Simulation summary

crystal, symmetry, functional, result
CaCm(PO₄)₂, P1̄, r²SCAN, Ca 3d partial density of states at the Fermi level per eV per Ca atom 0.033; Cm-6d N(E_F) in states per eV per Cm atom 0.046; Cm-5f N(E_F) in states per eV per Cm atom 0.86; P 3p partial density of states at the Fermi level per eV per P atom 0.005; O 2p partial density of states at the Fermi level per eV per O atom 0.49
InMg₄Zn₃, P4/mmm, r²SCAN, mean Mg Bader volume 6.7 Å^3; mean Zn Bader volume 29.1 Å^3; mean In Bader volume 36.2 Å^3
C₁₀H₇F₃N₂O₂, P2₁, r2SCAN+rVV10, CBM effective mass 34.00 m₀
C₂₄H₄₀CoN₂Si₂, P1̄, r2SCAN+rVV10, nearest-neighbour bond length d(H–C) 1.08 Å; shortest C–C distance 1.35 Å; nearest-neighbour bond length d(N–C) 1.40 Å; nearest-neighbour bond length d(Si–C) 1.86 Å; nearest-neighbour bond length d(Co–C) 2.06 Å